Calculated properties

SrRhO6I in P312, (11-20) surface, 5.2 Å film / r2SCAN+rVV10 / theoretical band-gap energy 1.10 eV
NiPtSi4 in P4/mmm / DFT (PBEsol) / theoretical band-gap energy 0.00 eV
Ca-La-Rh-In compound CaLaRh4In2 in P-6m2, hexagonal, (11-20)-oriented surface, slab thickness = 6.8 Å / hybrid DFT (HSE06) / theoretical band-gap energy 0.00 eV
barium magnesium oxide (BaMg2O3) in Immm, orthorhombic, (100)-oriented surface, slab thickness = 3.5 Å / DFT (PBEsol) / theoretical band-gap energy 2.42 eV